Nb6CoZn6 (R-3m) was studied in GGA-PBE, where its mean atomic volume equals 15.6 A^3/atom.

Ni3Fe (Fm-3m) was studied in SevenNet-l3i5 (machine-learned potential), where its relative energy E_rel (reference: Pm-3m structure) equals 86.80 meV atom⁻¹.

Within DFT-LDA, TiP2S6 (Fdd2) (remark: doubtful: it relaxed to a cell whose proportions differ from the given one's by over 8%) is found to have a theoretical electronic band gap of 1.24 eV.

Mg2Zn3O5 (Imm2) (uniaxial strain ε = -4.5% along [100]) was studied in MACE-MPA-0 (machine-learned potential), where its mean atomic volume equals 12.1 A^3/atom.

Within GGA-PBEsol, Sc2GaIn3N6 (Cm) is found to have a mean atomic volume of 11.7 A^3/atom.

Within GGA-PBEsol, L12 LuAl3 (Pm-3m) (remark: doubtful) is found to have a mean Fermi speed of 7.240 10⁵ m/s.

Ga2AlP3 (P3m1) (P3m1 ordered phase, 17% dissimilar pairs) was studied in HSE06@PBE, where its theoretical electronic band gap equals 2.18 eV.

WMoS2Te2 (P-6m2) (uniaxial strain ε = -1% along [0001]) was studied in PBE+D3(BJ), where its avg. transverse strain εT equals 0.064 %.